DFT results

[r2SCAN+rVV10] Ti5Co4Cu [P4/mmm]: theoretical band gap = 0.00 eV
[rev-vdW-DF2] SnPtS2Te2 [P3m1], Ga substituting for Sn, 25% Ga: density of states within about 0.4 eV of the Fermi level = 0.233 states/eV per atom
[PBEsol] tetragonal NbNi₆In [P4/mmm]: volume = 12.2 Å³ per atom
[r2SCAN+SOC] Au4In3Sb [I4/mmm], neutral Au vacancy (next to 4 In and 2 Sb), 32-atom cell, from the pure elements (remark: doubtful: it includes the strain energy of another functional's geometry): formation energy = 0.39 eV
[PBEsol] ScZr4N4 [I4/m]: formation energy = -1.79 eV per atom
[GAM] Ni8PtSi3 [P1], close pair (remark: doubtful: it includes the strain energy of another functional's geometry): interaction energy of the pair (negative for attraction) = 0.212 eV
[PET-OMAD-S (machine-learned potential)] Sr3La3ScSe8 [R-3m], neutral La vacancy, 30-atom cell, from the pure elements: formation energy = 2.77 eV
[r2SCAN+D3(BJ)-ATM] monoclinic YPdGe₂ [P2₁/m], (010)-oriented surface, 8.5 Å film: density of states within about 0.2 eV of the Fermi level = 0.451 states/eV per atom
[r2SCAN+SOC] hexagonal Y₆NiIn₂ [P6̄2m], Lu at the Y position (LuY) (14-fold site), 1 in 18: substitution energy = -0.03 eV
[r2SCAN+rVV10] trigonal V₂CrS₄Se₂ [P3m1], Br at the Se position (Br_Se) (site 2 of 2), 1 in 8 (remark: doubtful: the moment doesn't fit the electron count, so bands are partly filled on this k-mesh): net spin moment of the cell = 16.69 μB, largest spin moment on one atom = 2.741 μB
[HISS] orthorhombic Ti₃B₃N [Cmcm], (001)-oriented surface, 4.5 Å film: density of states within about 0.2 eV of the Fermi level = 0.319 states/eV per atom
[DD-RSH-CAM] H2Cd2SO6 [C2/c]: theoretical widest gap near the Fermi level = 6.969 eV, theoretical gap between filled and empty levels = 6.969 eV